Computed values

compound & symmetry & system & functional & remark & energy of substitution [eV] \\
\hline
Ag$_3$Zn$_2$ & R$\bar{3}$m & Hg dopant on a Zn site, 1 of 14 replaced & PBEsol & doubtful: it includes the strain energy of another functional's geometry & 0.0 \\